DFT results

crystal  symmetry  case  method  remark  Hf-177 isotropic HFCC [MHz]  axial part (A∥ − A_iso)/2 of the ¹⁷⁷Hf hyperfine tensor [MHz]
hafnium oxide  Pca21, no. 29  pair made of a nitrogen atom occupying an oxygen lattice site and a hydrogen interstitial, charge -1, spin 1/2, on the O site with 3 Hf at a mean 2.10 Å, about C1 symmetry, nucleus: Hf with 7 O at 2.07 to 2.39 Å, 3.21 Å from the atom with the most spin  PBEsol on HSE06 geometries  hardly checked against measurements for such a metal; this charge is never the stable one; the electron may be partly the host's own; the orbital term is left out, and may be large; the isotropic part lacks core polarization  3.02  5.65